Computed values

At the r2SCAN level, the neutral point defect Te_Sc (site 2 of 2) in Sc6As5Te (#12) (36-atom cell) shows an average outward movement of the atoms coordinating the defect site of 0.029 Å and a maximum displacement of a host atom from its unrelaxed position of 0.090 Å.

According to PBEsol, the (110) surface of Zr2PdGa (P4/mmm) (8.5 Å film) has a γ_surf of 1.7 J/m^2.